{"formula": "BiSbSe3", "case": "free-standing 2D crystal, +4% in-plane biaxial strain", "xc": "DFT-PBEsol", "mean distance to the nearest neighbour [Å]": 2.880, "height between the outermost atoms [Å]": 6.625, "shortest distance from Sb to its first shell of neighbours [Å]": 2.827, "longest distance from Sb to its first shell of neighbours [Å]": 3.011}
{"formula": "AlGeSiO6", "sg": "P2, #3", "case": "+1.6% biaxial (001) strain at constant perpendicular cell length", "xc": "DFT (LDA)", "mean distance to the nearest neighbour [Å]": 1.672, "shortest distance from Ge to its first shell of neighbours [Å]": 1.733, "longest distance from Ge to its first shell of neighbours [Å]": 1.757}
{"formula": "MoTiN2", "sg": "R-3m", "case": "on the lattice of ZrTiN2", "xc": "DFT-PBEsol", "mean distance to the nearest neighbour [Å]": 2.176, "mean distance from the Mo site to its 6 nearest neighbours [Å]": 2.227}
{"formula": "ScYO3", "sg": "R3c", "case": "on the lattice of ScBiO3", "xc": "DFT-PBEsol", "mean distance to the nearest neighbour [Å]": 2.147, "mean distance from the Y site to its 6 nearest neighbours [Å]": 2.324}